First-principles data

Hf₄SiBi₂ (I4/mcm, tetragonal); r2SCAN meta-GGA; calculated band gap 0.00 eV
MnReF6 (R-3); r2SCAN with spin-orbit coupling in second variation; orbital moment of the most magnetic atom in r2SCAN 0.005 μB
FeTi2VO7 (P-1); r2SCAN+U; calculated least direct gap 0.91 eV
LiBO2 (P212121); r2SCAN meta-GGA; shear modulus 32 GPa; Young's modulus 75 GPa
Ti4Be3Si3 (Pmmm); r2SCAN meta-GGA; magnetic moment 0.00 μB per atom
GaAs; DD-r2SCANH with spin-orbit coupling; excess of the least direct gap over the band gap by DD-r2SCANH 0.00 eV
MnNi₆CuH₂ (Fm-3m, cubic); r2SCAN meta-GGA; largest atomic moment 3.73 μB; magnetisation 0.79 T; size of the spin polarisation at Fermi level 59 %; lead of parallel spins over the best other order 165 meV per magnetic atom
Nb₂SiTe₄ (P2₁/c, monoclinic), spin-unpolarized; r2SCAN+rVV10; formation energy -0.56 eV per atom